First-principles data

PbGeAs2 [R3m] by r2SCAN+D3(BJ) => ρ 5.899 g cm⁻³, ⟨d_NN⟩ 2.504 Å, cell length a 3.964 Å, c-axis length 26.66 Å, avg. NN distance at the Ge site (4 neighbors) 2.488 Å